Calculations on the reaction Al(NMe2)* + F* + Ga(NMe2)3(g) → Al(NMe2)2* + GaF(NMe2)2(g) at a top Al atom (originally bonded to 3 F and 3 O) on (0001) surface of fluorinated α-Al2O3, 10.2 F atoms/nm² (surface: rebuilt, cell area: 1.37 nm²) with RPBE//r2SCAN+rVV10 (remark: not checked against measurements; the surface has many rebuilt forms, and lower ones may exist) yield a reaction energy of the ligand's uptake of 0.03 eV.
Calculations on the reaction Ga(C2H5)2* + F* + C2H6(g) → Ga(C2H5)3* + HF(g) at the added Ga atom (originally bonded to 6 F) on GaF3(01-12) with one added GaF3 unit (2.01 nm² cell) with ωB97M-V//r2SCAN+rVV10 (remark: not checked against measurements; a state may be metastable) yield a reaction energy of the ligand's uptake of 1.80 eV.
With HSE06-D3(BJ)//r2SCAN+rVV10, we obtain for the reaction AlBr* + F* + SiBr4(g) → AlBr2* + SiFBr3(g) at a top Al atom (originally bonded to 5 F) on α-AlF3(11-20) slab (1.39 nm² surface cell) (remark: not checked against measurements; a state may be metastable) a reaction energy of the ligand's uptake of 0.28 eV.
Calculations on the reaction Ga* + F* + H(Me2amd)(g) → Ga(Me2amd)* + HF(g) (Me2amd = N,N'-dimethylacetamidinate) at a top Ga atom (originally bonded to 3 N and 3 F) on GaN(0001) with 3 F per 4 outermost Ga atoms (1.40 nm² surface cell) with HSE06-D3(BJ)//r2SCAN+rVV10 (remark: not checked against measurements; the polar slab has an unscreened field) yield a reaction energy of the ligand's uptake of -2.28 eV.
With RPBE//r2SCAN+rVV10, we obtain for the reaction Ni* + Cl* + H2(g) → NiH* + HCl(g) at the added Ni atom (originally bonded to 4 Cl) on NiCl2(10-14) with a single extra NiCl2 formula unit (1.44 nm² surface cell) (remark: not checked against measurements; another spin state is close in energy; its electronic state is in doubt) a reaction energy of the ligand's uptake of 0.16 eV.
Calculations on the reaction ZrH2* + F* + SiH4(g) → ZrH3* + SiH3F(g) at a top Zr atom (originally bonded to 6 F) on ZrF4 (β polymorph), (-111) surface (1.80 nm² surface cell) with HSE06-D3(BJ)//r2SCAN+rVV10 (remark: not checked against measurements) yield a reaction energy of the ligand's uptake of 0.75 eV.
Calculations on the reaction Ni(NH3)* + NH3(g) → Ni(NH3)2* at a top Ni atom (originally bonded to 5 F) on NiF2 (110) surface (1.20 nm² surface cell) with HSE06-D3(BJ)//r2SCAN+rVV10 (remark: not checked against measurements) yield a reaction energy of the ligand's uptake of -0.08 eV.
Calculations on the reaction Zr(CH3COO)3* + F* + CH3COOH(g) → Zr(CH3COO)4* + HF(g) at a top Zr atom (originally bonded to 6 F; already out on the surface, 6.4 Å from its lattice site) on fluorinated monoclinic ZrO2(-111), with 18.0 F per nm² (in a rebuilt form of the surface, 1.33 nm² cell) with rev-vdW-DF2//r2SCAN+rVV10 (remark: not checked against measurements; includes a rearrangement of the surface; the surface has many rebuilt forms, and lower ones may exist; the surface is metastable, as it has a lower form) yield a reaction energy of the ligand's uptake of 0.17 eV.
Calculations on the reaction Y(NMe2)2* + F* + Ga(NMe2)3(g) → Y(NMe2)3* + GaF(NMe2)2(g) at a top Y atom (originally bonded to 3 O and 3 F) on fluorinated bixbyite Y2O3(111), with 3.1 F per nm² (1.94 nm² cell) with RPBE//r2SCAN+rVV10 (remark: not checked against measurements; a state may be metastable) yield a reaction energy of the ligand's uptake of 2.20 eV.
With r2SCAN+rVV10, we obtain for the reaction Sn(C2H5)* + F* + C2H6(g) → Sn(C2H5)2* + HF(g) at a top Sn atom (originally bonded to 6 F) on SnF4(001) (1.65 nm² cell) (remark: not checked against measurements; a state may be metastable) a reaction energy of the ligand's uptake of 1.91 eV.
With rev-vdW-DF2//r2SCAN+rVV10, we obtain for the reaction Li* + F* + H2O(g) → Li(OH)* + HF(g) at a top Li atom (originally bonded to 5 F) on LiF (100) surface (1.18 nm² surface cell) (remark: not checked against measurements) a reaction energy of the ligand's uptake of 0.99 eV.
Calculations on the reaction Y(hfac)* + F* + Hhfac(g) → Y(hfac)2* + HF(g) at the added Y atom (originally bonded to 6 F) on YF3(010) with a single extra YF3 formula unit (1.66 nm² surface cell) with r2SCAN+rVV10 (remark: not checked against measurements) yield a reaction energy of the ligand's uptake of -0.24 eV.
With RPBE//r2SCAN+rVV10, we obtain for the reaction Zr(NMe2)3* + F* + HNMe2(g) → Zr(NMe2)4* + HF(g) at a top Zr atom (originally bonded to 6 F) on amorphous ZrF4 (1.39 nm² cell) (remark: not checked against measurements; a state may be metastable; one site of one small amorphous model) a reaction energy of the ligand's uptake of 1.95 eV.
With r2SCAN+rVV10, we obtain for the reaction Cu* + NMe3(g) → Cu(NMe3)* at a top Cu atom (originally bonded to 3 Cl) on CuCl (110) surface (1.60 nm² surface cell) (remark: not checked against measurements; the whole slab distorted, so it may not be the real surface) a reaction energy of the ligand's uptake of -1.04 eV.
Calculations on the reaction Hf(NMe2)3* + F* + Ga(NMe2)3(g) → Hf(NMe2)4* + GaF(NMe2)2(g) at a top Hf atom (originally bonded to 6 F) on amorphous form of HfOF2 (1.39 nm² surface cell) with RPBE//r2SCAN+rVV10 (remark: not checked against measurements; one site of one small amorphous model) yield a reaction energy of the ligand's uptake of 1.10 eV.
Calculations on the reaction Sc* + F* + iPrOH(g) → Sc(OiPr)* + HF(g) at a top Sc atom (originally bonded to 5 F) on ScF3(100) at its fivefold site (1.62 nm² cell) with RPBE//r2SCAN+rVV10 (remark: not checked against measurements; includes a rearrangement of the surface) yield a reaction energy of the ligand's uptake of 0.93 eV.